Calculated properties

## tetragonal ZrCuAg in P4/nmm
DFT (r2SCAN) results
DOS within ~0.2 eV of EF: 0.484 states/eV per atom
Drude plasma energy ħω_p averaged over directions: 3.993 eV
free-carrier plasma energy in the ab plane: 4.087 eV
unscreened plasma frequency along c: 3.797 eV
bulk resistivity × MFP, directional mean: 15.21 10⁻¹⁶ Ω m²
product of resistivity and electron mean free path in the ab plane: 14.68 10⁻¹⁶ Ω m²

## rhombohedral Hf3Al2B4 in R32, +0.8% [1-100] uniaxial strain
DFT-PBEsol results
DOS within ~0.2 eV of EF: 0.127 states/eV per atom
strain energy per atom: 0.707 meV/atom
uniaxial stress σ (positive in tension): 2.289 GPa